First-principles data

Crystal & Symmetry & Case & Method & Remark & Calculated energy gap [eV] \\
\hline
Li3TaSe4 & P-43m & on the lattice of Li3TaS4 & DFT-HSE06 & - & 3.46 \\
Pt2SeS & Fmmm & -2.25% uniaxial strain along [100], other dimensions held & DFT-HSE06 & doubtful: two programs disagree under PBEsol & 1.36 \\